DFT results

crystal; space group; system; functional; remark; result
Sc2TeSe(01-15) surface; R3m; Sc-terminated, with ScSe beneath; r2SCAN; -; work function 2.89 eV
MgCoBO4; Pnma; N at the O position (N_{O}), on the 4c site with fractional coordinates (0.42, 0.25, 0.25); HSE06; -; "transition level above valence band (0/-1) 2.43 eV; transition level below conduction band (0/-1) 1.97 eV"
KBaYSi2O7; P21/c; Mg at the Y position (Mg_{Y}); r²SCAN with HSE06 band edges; further charges may be stable; "unpaired electrons (charge 0) 1; unpaired electrons (charge -1) 0.00"
Na2PdO3(131) surface; C2/m; O-terminated, with Na2PdO beneath; r2SCAN; -; surface energy 1.04 J/m2
calcium pyrotantalate; C2/m; Nd at the Ca position (Nd_{Ca}); HSE06; "further charges may be stable; 4f levels left out"; "transition level above valence band (+1/-1) 5.58 eV; transition level below conduction band (+1/-1) 0.67 eV"
ψ-Au3In2(10-10) surface; -; terminated by a half-occupied layer of Au, with AuIn beneath; r2SCAN; -; work function 4.45 eV
Cs2Te2(110) surface; Pbam; Cs-terminated, with Te beneath, from the bulk band edges; r²SCAN+rVV10; -; electron affinity 1.12 eV
chalcopyrite zinc tin nitride; I-42d; -; r2SCAN; -; energy of formation -0.08 eV/atom